First-principles data

With rev-vdW-DF2, we obtain for breakdown of SiH2CH2CHCH2 already adsorbed on Ni/Si-terminated NiSi(111) into CH2CHCH2* and SiH2* (remark: this method missed its lab check) an activation barrier from the adsorbed reactant of 0.91 eV.